First-principles data

tetragonal MgRhCu2 (I-4m2, no. 119), in the unit cell of MgAgCu2 by PBEsol => near-Fermi-level density of states (DOS, window half-width ≈ 0.2 eV) 0.578 states/eV per atom, ⟨vF⟩ 4.387 10⁵ m/s, orientationally averaged unscreened plasma frequency 4.976 eV, free-carrier plasma energy in the ab plane 4.841 eV, bare c-axis plasma frequency ωp,c 5.236 eV, ρ × λ (directional average) 10.20 10⁻¹⁶ Ω m²
LiCuSe (P-6m2) by r²SCAN => formation energy per atom -0.67 eV per atom
rhombohedral ordered In0.25Al0.75N (R3m, no. 160) by PBEsol on HSE06 bands with spin–orbit coupling => isotropic average of the electron mobility at T = 300 K 619.1 cm2/V·s, basal-plane electron mobility at 300 K 572.4 cm2/V·s, electron mobility (∥ c, 300 K) 712.4 cm2/V·s, average in-plane electron mobility at 300 K (strain plane) 572.4 cm2/V·s, cross-plane electron mobility (normal to the strained plane, 300 K) 712.4 cm2/V·s, μh (300 K, directional average) 26.21 cm2/V·s
trigonal Ba3SrTa2O9 (P-3m1, no. 164), (10-10) biaxial strain, ε = +1.2% by rev-vdW-DF2 => calculated bandgap energy 3.53 eV
Nb6C2ON3 (Cm), +1.2% biaxial strain in the (001) plane by r²SCAN => lattice parameter along the a axis 10.69 Å, unit cell dimension b 5.928 Å, unit cell dimension c 5.187 Å, theoretical density 7.441 g/cm³, mean nearest-neighbour distance 2.093 Å, distance from carbon to the closest atom in its first coordination shell 2.074 Å
tetragonal La3AuGa2 (P4/mmm, no. 123), (001) biaxial strain, ε = -1.5% by PET-OMat-S (machine-learned potential) => E_strained − E_unstrained 2.203 meV per atom, ⟨σ∥⟩ (tension positive) -0.895 GPa
MgAl2Ge2 (P-3m1) by rev-vdW-DF2 => near-Fermi-level density of states (DOS, window half-width ≈ 0.2 eV) 0.206 states/eV per atom
rhombohedral B7P2N3Sb2 (R3m, no. 160) by PET-MAD-S 1.6 (machine-learned potential) => V/N 10.9 Å^3/atom
orthorhombic W2AlRh (Pmm2, no. 25) by HSE12 => near-Fermi-level density of states (DOS, window half-width ≈ 0.2 eV) 0.326 states/eV per atom, ⟨vF⟩ 5.413 10⁵ m/s
tetragonal WFe2Ni (P4/mmm, no. 123) by WC => total magnetic moment per atom 0.43 μ_B/atom
orthorhombic ZrHfNiSi3 (Amm2, no. 38) by MACE-MPA-0 (machine-learned potential) => formation energy per atom -0.55 eV per atom
hexagonal RbYTe2 (P6_3/mmc, no. 194) by DD-PBE0 => calculated bandgap energy 2.20 eV
Pt4AgTiCu4 (Pmmm) by optB88-vdW => V/N 14.4 Å^3/atom
rhombohedral Mg2Cu3Bi (R-3m, no. 166) by r²SCAN-L => V/N 18.7 Å^3/atom
monoclinic Sc2AlN3 (C2/m, no. 12), [010]–[100] shear strain: +0.75% by HSE06 => lowest zone-center optical phonon frequency (negative if imaginary) 110.3 cm⁻¹
monoclinic ordered Hf0.5Ti0.5Se2 (P2/m, no. 10), (100) biaxial strain, ε = -1% by r²SCAN+D3(BJ) (remark: without LO-TO splitting) => highest optical phonon frequency at Γ 282 cm⁻¹
triclinic LiSrCuCl3F3 (P1, no. 1) by r²SCAN (remark: not the ground state) => highest Γ-point phonon frequency of the simulation cell 441.2 cm⁻¹, maximum atom-resolved spin moment 1.008 Bohr magnetons
monoclinic AuPS2 (Cm, no. 8), uniaxially strained by +2.4% along [001] by PET-OMAD-S+D3(BJ) (machine-learned potential) => V/N 19.6 Å^3/atom
monoclinic AlGa3SnSb2Te (Cm, no. 8) by PBEsol (remark: doubtful: the gap is so narrow that the bands may be inverted) => electron band mass 0.03 m_0
orthorhombic Sn2Pb2CGe3 (Pmm2, no. 25) by HSE06 => calculated bandgap energy 0.00 eV
orthorhombic Ca2NiAuIn4 (Amm2, no. 38) by optPBE-vdW => near-Fermi-level density of states (DOS, window half-width ≈ 0.4 eV) 0.447 states/eV per atom
tetragonal CsKRb2Mg4Bi4 (I4mm, no. 107) by r²SCAN (remark: doubtful) => average high-frequency dielectric constant 7.948, mean long-wavelength refractive index 2.819
trigonal SrCr2Sb2 (P-3m1, no. 164) by LDA => total magnetic moment per atom 1.47 μ_B/atom
Al2AuZn3 (R-3m) by PBEsol => formation energy per atom 0.01 eV per atom